Calculated properties

Task: estimate the r2SCAN meta-GGA result for tetragonal Sn2InZr in P4/mmm.
Answer: first-neighbor distance r(Sn–Sn) 2.97 Å and nearest-neighbour bond length d(Zr–In) 3.09 Å

Q: What does r²SCAN shifted to the HSE06 gap give for orthorhombic ZrCaTlF7 in Cmcm?
A: The refractive index na at 589 nm is 1.60, the real part of the refractive index for E ∥ b at 589 nm is 1.61 and the refractive index at 589 nm for light polarized along c is 1.60.